compound & space group & system & method & result \\
\hline
alpha-Sn & Fd-3m & at 1 GPa & PBE & mean density of states in a window of roughly ±0.2 eV centred on E_F 0.073 states/eV per atom \\
IrAl₃ & P6₃/mmc, #194 & biaxial ε_∥ = -1.5%, (0001) plane & optB88-vdW & mean density of states in a window of roughly ±0.2 eV centred on E_F 0.229 states/eV per atom \\
L1₁-ordered PtCu & - & P = 6 GPa & r²SCAN & mean density of states in a window of roughly ±0.2 eV centred on E_F 0.377 states/eV per atom; Fermi-surface average of v_F 8.196 10⁵ m/s \\
Au & Fm-3m & - & PBE & mean density of states in a window of roughly ±0.2 eV centred on E_F 0.292 states/eV per atom; Fermi-surface average of v_F 13.30 10⁵ m/s \\
TiWN₂ & P6̄m2, #187 & - & PBE & mean density of states in a window of roughly ±0.2 eV centred on E_F 0.213 states/eV per atom; Fermi-surface average of v_F 2.369 10⁵ m/s \\
L10 AuCu & P4/mmm & - & PBE & mean density of states in a window of roughly ±0.2 eV centred on E_F 0.297 states/eV per atom; Fermi-surface average of v_F 9.287 10⁵ m/s \\
fcc Rh & - & - & r²SCAN & mean density of states in a window of roughly ±0.2 eV centred on E_F 1.277 states/eV per atom; Fermi-surface average of v_F 6.245 10⁵ m/s \\
RuCuTi2 & P4/mmm & - & WC & mean density of states in a window of roughly ±0.2 eV centred on E_F 0.952 states/eV per atom; Fermi-surface average of v_F 2.701 10⁵ m/s \\